HSE06 predicts that Mo₃Nb₄Ru₂ [P-3m1, no. 164] has a density of states within about 0.2 eV of the Fermi level of 0.469 states/eV per atom. PBEsol gives NbO₃Pb [Pm-3m, no. 221] (remark: without LO-TO splitting) a highest zone-center phonon of 552 cm⁻¹.